the reaction NiCl2* → NiCl* + Cl* on Ni/Si-terminated NiSi(111) precovered with 5.2 CH3 per nm², 1.16 nm² cell; rev-vdW-DF2 (remark: the barrier may be too high, as the path starts above the reactants' lowest state; the layer rearranges into a higher form than its reference, and a lower one may exist); length of the breaking Ni-Cl bond in the transition state: 3.15 Å; absolute value of the transition-state imaginary frequency, frozen slab: 71 cm^-1; total net Bader charge of the adsorbed species in the TS geometry: -1.30 e; zero-point energy correction to the forward activation energy: -0.01 eV